Simulation summary

rearranged form of α-cristobalite SiO2(101) with NH2, recoil ejection of Si(NH2) from the surface, kick along the outward normal to the group Si(NH2) as a whole, which has 3 Si-O bonds to the surface and whose Si lies 2.35 Å below the highest atom, 1.63 nm² cell at 0 K, one trajectory after a recoil of 25.7 eV by r2SCAN molecular dynamics => sum of the sphere-projected local magnetic moments on the Si(NH2) at 54.18 fs 0.00 μ_B, sum of the sphere-projected local magnetic moments on the Si(NH2) at 66.18 fs 0.12 μ_B